{"compound": "polar orthorhombic (Pca21) ZrO₂ with 12.5% Ce on the cation sites, the dopants filling adjacent cation planes in turn, normal to the a axis", "system": "fully relaxed Zr₂₈Ce₄O₆₄ supercell, single-domain, x_1 along the long axis and x_3 along P, with P referenced to fluorite", "method": "GGA-PBEsol", "remark": "not checked against measurements", "piezoelectric tensor component d33 [pm/V]": -4.2, "piezoelectric tensor component d31 [pm/V]": -1.5, "piezoelectric tensor component d32 [pm/V]": -3.5, "piezoelectric tensor component d15 [pm/V]": -2.5, "piezoelectric tensor component d24 [pm/V]": 10.0, "d33,f (clamped film, along c) [pm/V]": -5.90}
{"compound": "polar orthorhombic (Pca21) Hf0.5Zr0.5O2 with La on 12.5% of the cation sites and F on 6.25% of the anion sites", "system": "stress-free, one quasi-random Hf14Zr14La4O60F4 cell, single domain, axis 1 the long one and 3 along the polarization as counted from fluorite", "method": "DFT-LDA", "remark": "not checked against measurements", "piezoelectric tensor component d33 [pm/V]": -2.8, "piezoelectric tensor component d31 [pm/V]": -1.6, "piezoelectric tensor component d32 [pm/V]": -1.1, "piezoelectric tensor component d15 [pm/V]": -1.0, "piezoelectric tensor component d24 [pm/V]": 8.7, "d33,f (clamped film, along c) [pm/V]": -3.75}
{"compound": "polar orthorhombic (Pca2_1) ZrO₂, Mg on 3.12% of cation sites, compensating O vacancies on 1.56% of O sites, uncompensated O vacancies on 1.56% of O sites", "system": "cell and ions relaxed to zero stress, single Zr₃₁MgO₆₂ SQS cell, single-domain state, 1 along the long axis, 3 along P measured from the fluorite phase", "method": "GGA-PBEsol", "remark": "not checked against measurements", "piezoelectric tensor component d33 [pm/V]": -3.0, "piezoelectric tensor component d31 [pm/V]": -1.4, "piezoelectric tensor component d32 [pm/V]": -3.0, "piezoelectric tensor component d15 [pm/V]": -2.5, "piezoelectric tensor component d24 [pm/V]": 10.9, "d33,f (clamped film, along c) [pm/V]": -4.44}
{"compound": "Be and Hf co-doped wurtzite GaN (8.33% and 8.33% of cation sites, respectively)", "system": "zero stress, one Ga₄₀Be₄Hf₄N₄₈ special quasirandom structure (SQS), single-domain", "method": "DFT-LDA", "remark": "the same calculation in r2SCAN+rVV10 missed its lab check", "piezoelectric tensor component d33 [pm/V]": 4.1, "piezoelectric tensor component d31 [pm/V]": -2.0, "piezoelectric tensor component d15 [pm/V]": -3.3, "d33,f (clamped film, along c) [pm/V]": 2.87}
{"compound": "polar orthorhombic (Pca21) ZrO2 with Sr on 6.25% of the cation sites and Nb on 12.5% of the cation sites", "system": "stress-free, one quasi-random Zr26Nb4Sr2O64 cell, single domain, axis 1 the long one and 3 along the polarization as counted from fluorite", "method": "DFT-LDA", "remark": "not checked against measurements", "piezoelectric tensor component d33 [pm/V]": -1.9, "piezoelectric tensor component d31 [pm/V]": -1.4, "piezoelectric tensor component d32 [pm/V]": -4.5, "piezoelectric tensor component d15 [pm/V]": -0.5, "piezoelectric tensor component d24 [pm/V]": 14.5, "d33,f (clamped film, along c) [pm/V]": -3.83}
{"compound": "Na and Sc co-doped wurtzite ZnO (8.33% and 8.33% of cation sites, respectively)", "system": "zero stress, one Zn₄₀Na₄Sc₄O₄₈ special quasirandom structure (SQS), single-domain", "method": "GGA-PBEsol", "remark": "the same calculation in r2SCAN+rVV10 missed its lab check", "piezoelectric tensor component d33 [pm/V]": 17.4, "piezoelectric tensor component d31 [pm/V]": -7.8, "piezoelectric tensor component d15 [pm/V]": -12.4, "d33,f (clamped film, along c) [pm/V]": 8.11}
{"compound": "Pca2₁ Hf₀.₅Zr₀.₅O₂ with Si on 3.12% and Ce on 3.12% of the cation sites", "system": "cell and ions relaxed to zero stress, single Hf₁₅Zr₁₅SiCeO₆₄ SQS cell, single-domain state, 1 along the long axis, 3 along P measured from the fluorite phase", "method": "DFT-LDA", "remark": "not checked against measurements", "piezoelectric tensor component d33 [pm/V]": -3.0, "piezoelectric tensor component d31 [pm/V]": -0.8, "piezoelectric tensor component d32 [pm/V]": -2.5, "piezoelectric tensor component d15 [pm/V]": -0.8, "piezoelectric tensor component d24 [pm/V]": 9.1, "d33,f (clamped film, along c) [pm/V]": -4.21}
{"compound": "wurtzite GaN with Ca on 12.5% of the cation sites and Ge on 12.5% of the cation sites", "system": "stress-free, one quasi-random Ga36Ca6Ge6N48 cell, single domain", "method": "r2SCAN+rVV10", "remark": "this method missed its lab check", "piezoelectric tensor component d33 [pm/V]": 4.1, "piezoelectric tensor component d31 [pm/V]": -1.9, "piezoelectric tensor component d15 [pm/V]": -4.2, "d33,f (clamped film, along c) [pm/V]": 2.83}
{"compound": "Eu-substituted polar orthorhombic ZrO₂ with Eu on 6.25% of cation sites and 1.56% of the O sites vacant to compensate it", "system": "cell and ions relaxed to zero stress, single Zr₃₀Eu₂O₆₃ SQS cell, single-domain state, 1 along the long axis, 3 along P measured from the fluorite phase", "method": "r2SCAN+rVV10", "remark": "not checked against measurements", "piezoelectric tensor component d33 [pm/V]": -2.0, "piezoelectric tensor component d31 [pm/V]": 0.6, "piezoelectric tensor component d32 [pm/V]": -4.1, "piezoelectric tensor component d15 [pm/V]": -0.2, "piezoelectric tensor component d24 [pm/V]": 11.7, "d33,f (clamped film, along c) [pm/V]": -3.21}
{"compound": "Pca2₁ HfO₂ with Sc on 6.25% and P on 6.25% of the cation sites", "system": "cell and ions relaxed to zero stress, single Hf₂₈Sc₂P₂O₆₄ SQS cell, single-domain state, 1 along the long axis, 3 along P measured from the fluorite phase", "method": "r2SCAN+rVV10", "remark": "not checked against measurements; uncertain, as one strain is very soft", "piezoelectric tensor component d33 [pm/V]": -2.1, "piezoelectric tensor component d31 [pm/V]": -3.0, "piezoelectric tensor component d32 [pm/V]": -3.2, "piezoelectric tensor component d15 [pm/V]": -5.7, "piezoelectric tensor component d24 [pm/V]": 10.4}
{"compound": "polar orthorhombic (Pca21) ZrO2 with Y on 6.25% of the cation sites and W on 3.12% of the cation sites", "system": "stress-free, one quasi-random Zr29Y2WO64 cell, single domain, axis 1 the long one and 3 along the polarization as counted from fluorite", "method": "HSE", "remark": "not checked against measurements", "piezoelectric tensor component d33 [pm/V]": -1.9, "piezoelectric tensor component d31 [pm/V]": -6.7, "piezoelectric tensor component d32 [pm/V]": -2.6, "piezoelectric tensor component d15 [pm/V]": -5.1, "piezoelectric tensor component d24 [pm/V]": 7.0, "d33,f (clamped film, along c) [pm/V]": -4.23}
{"compound": "wurtzite-structure Zn₀.₆₇Mg₀.₃₃O with 4.17% cation-site occupancy by indium and 2.08% charge-compensating metal-site vacancies", "system": "zero stress, one Zn₂₉Mg₁₆In₂O₄₈ special quasirandom structure (SQS), single-domain", "method": "DFT-LDA", "remark": "the same calculation in r2SCAN+rVV10 missed its lab check; functionals disagree widely", "piezoelectric tensor component d33 [pm/V]": 22.3, "d33,f (clamped film, along c) [pm/V]": 10.74}